Calculated properties

## melt-quenched amorphous InGaZnO4 (quench rate 3 K/ps), O atom (bonded to 2 In, 1 Ga and 1 Zn at 1.91 to 2.35 Å), defect-free, melt-quenched sample 8
r2SCAN results
remark: such values missed their lab check; a learned potential made the glass
¹⁷O quadrupole coupling constant (C_Q): -2.85 MHz
EFG tensor asymmetry: 0.33